Computed values

Crystal	Space group	Theory	Formation energy [eV/atom]
Sr$_4$Ni$_4$Ge	P3m1	r2SCAN meta-GGA	-0.2
Ba2Hg2InSn	P-6m2	DFT (PBEsol)	-0.6
Hf$_5$Tc$_2$Ni$_3$Sb$_5$	C2	r2SCAN meta-GGA	-0.6
Li$_4$PCl	I4$_1$/a	r2SCAN meta-GGA	-1.2
Li5SbS4	Cmc21	HSE06 hybrid DFT	-1.1
NaLiTiS$_3$	Cm	r²SCAN+rVV10	-1.5
CaTe$_3$	Im$\bar{3}$m	r2SCAN meta-GGA	-0.8
BaNF	C2/m	r2SCAN meta-GGA	-2.4
Nb$_2$CN	R$\bar{3}$m	r2SCAN meta-GGA	-0.9
K$_2$Cd$_2$SnP	P4mm	r2SCAN meta-GGA	-0.3
BaSbO$_3$Se	R$\bar{3}$	r2SCAN meta-GGA	-1.9
Zr$_3$Ru$_3$GeAs$_2$	P$\bar{6}$2m	r2SCAN meta-GGA	-0.9